Formula, Symmetry, Case, Functional, Surface energy [J/m2]
Mn2AlCr3S8, R-3m, (11-23) surface, r2SCAN, 0.95
tetragonal Dy5AuTl4, P4/mmm, (110) face, r2SCAN, 0.89
rhombohedral La6TcO12, R-3, (10-10) face, r2SCAN, 0.75
tetragonal LaAgIn5, P4/mmm, (112) face, r2SCAN+rVV10, 0.79
Th5SiS4, Immm, (010) surface, r2SCAN, 0.89
trigonal BaCa2P2, P-3m1, (0001) face, r2SCAN, 0.59
tetragonal ZrRhCu2, I4/mmm, (116) face, r2SCAN+rVV10, 2.34
CrTi3Te6, C2/m, (31-1) surface, r2SCAN, 0.39